Calculated properties

We ran r²SCAN on intermetallic Ca2Ni2Ag (space group Immm) and found that its spectral reflectance R(λ) at 450 nm is 51 %, its spectral reflectance R(λ) at 550 nm is 53 %, its spectral reflectance R(λ) at 633 nm is 51 % and its spectral reflectance R(λ) at 650 nm is 51 %.
When Zr2CuSb (zirconium copper antimonide) (space group P2_1/m) is calculated with r²SCAN, the spectral reflectance R(λ) at 450 nm is 43 %, the spectral reflectance R(λ) at 550 nm is 45 %, the spectral reflectance R(λ) at 633 nm is 45 % and the spectral reflectance R(λ) at 650 nm is 45 %.
We ran r²SCAN on TiMo (space group Amm2) and found that its spectral reflectance R(λ) at 450 nm is 54 %, its spectral reflectance R(λ) at 550 nm is 56 %, its spectral reflectance R(λ) at 633 nm is 60 % and its spectral reflectance R(λ) at 650 nm is 60 %.
We ran r²SCAN on La3Cu4As4O2 (space group I4/mmm) and found that its spectral reflectance R(λ) at 450 nm is 43 %, its spectral reflectance R(λ) at 550 nm is 50 %, its spectral reflectance R(λ) at 633 nm is 46 % and its spectral reflectance R(λ) at 650 nm is 45 %.
When intermetallic Zr2VPd (space group P4/mmm) is calculated with r²SCAN, the spectral reflectance R(λ) at 450 nm is 47 %, the spectral reflectance R(λ) at 550 nm is 57 %, the spectral reflectance R(λ) at 633 nm is 57 % and the spectral reflectance R(λ) at 650 nm is 57 %.
We ran r²SCAN on intermetallic Sc4PdPt2Ag (space group R-3m) and found that its spectral reflectance R(λ) at 450 nm is 21 %, its spectral reflectance R(λ) at 550 nm is 40 %, its spectral reflectance R(λ) at 633 nm is 52 % and its spectral reflectance R(λ) at 650 nm is 54 %.
When intermetallic BaPdGaAl (space group R3m) is calculated with r²SCAN, the spectral reflectance R(λ) at 450 nm is 31 %, the spectral reflectance R(λ) at 550 nm is 48 %, the spectral reflectance R(λ) at 633 nm is 51 % and the spectral reflectance R(λ) at 650 nm is 51 %.
When Cu2ZnSi (copper zinc silicide) (space group R-3m) is calculated with r²SCAN, the spectral reflectance R(λ) at 450 nm is 71 %, the spectral reflectance R(λ) at 550 nm is 72 %, the spectral reflectance R(λ) at 633 nm is 74 % and the spectral reflectance R(λ) at 650 nm is 74 %.